First-principles data

## Pr-doped polar orthorhombic ZrO<sub>2</sub> (Pca2₁) with Pr on 6.25% of cation sites and charge-compensating vacancies on 1.56% of O sites, fully relaxed, single Zr<sub>30</sub>Pr<sub>2</sub>O<sub>63</sub> SQS
PBEsol results
remark: not checked against measurements
lattice parameter a: 5.281 Å
b-axis lattice parameter: 5.074 Å
lattice constant c: 5.111 Å

## rutile TiO2 with 1 Y for Ti and 1 interstitial Li in 8 formula units, lowest arrangement found, stress-free, space group P1, the ideal rutile cell's axes a ≤ b
r2SCAN+rVV10 results
remark: not checked against measurements
lattice parameter a: 4.702 Å
unit cell parameter b: 4.844 Å
lattice parameter c: 2.998 Å
cell volume divided by the number of formula units: 34.05 Å3
largest departure of a unit-cell angle from 90°: 4.0 deg

## wurtzite GaN with Zn on 4.17% of the cation sites and Si on 4.17% of the cation sites, stress-free, one quasi-random Ga44Zn2Si2N48 cell
LDA results
remark: not checked against measurements
lattice parameter a: 3.145 Å
lattice constant c: 5.131 Å

## rutile-type TiO<sub>2</sub> with 1 Al and 1 Ta substituted on the Ti sublattice per 8-formula-unit cell, (110) epilayer, 0% biaxial strain, most stable atomic arrangement identified, sp. gr. Cm, ideal rutile crystal axes chosen so that a ≤ b
r2SCAN+rVV10 results
remark: not checked against measurements; for one orientation of the dopants
lattice parameter a: 4.580 Å
unit cell parameter b: 4.580 Å
lattice parameter c: 2.957 Å
cell volume divided by the number of formula units: 31.02 Å3
largest departure of a unit-cell angle from 90°: 0.3 deg